When Ba2BiMgSb (space group Cmc2_1) is calculated with r²SCAN + SOC (remark: The undoped crystal's own electrons and holes change the coefficient by 10 μV/K or more up to 10¹⁸ per cm³ at 900 K, and the second set's often at heavier doping and lower temperature too. Those values hang on the gap, and on giving electrons and holes the same relaxation time. r2SCAN usually makes a gap too narrow. HSE06 gives these bands a gap of 0.82 eV), the ni at 600 K is 3e+16 cm⁻³ and the ni at 900 K is 6.6e+17 cm⁻³.

When CuPSe4 (space group C2/c) is calculated with r²SCAN + SOC (remark: The undoped crystal's own electrons and holes change the coefficient by 10 μV/K or more up to 10¹⁸ per cm³ at 600 K and up to 10²⁰ at 900 K, and the second set's often at heavier doping and lower temperature too. Those values, of which some even have their sign reversed, hang on the gap, and on giving electrons and holes the same relaxation time. r2SCAN usually makes a gap too narrow. HSE06 gives these bands a gap of 1.24 eV), the ni at 600 K is 4.3e+17 cm⁻³ and the ni at 900 K is 8.9e+18 cm⁻³.